## H-terminated Si(110) (one H per top Si atom) with 9.6 H per nm² additionally adsorbed, removal of one surface atom as SiH2(g), lateral cell area of 1.25 nm²
RPBE//r2SCAN+rVV10 results
remark: not checked against measurements; a rebuilt layer, which a real surface needn't reach; an upper bound
removal energy at the easiest site found, with any ligands taken from the surface: 2.29 eV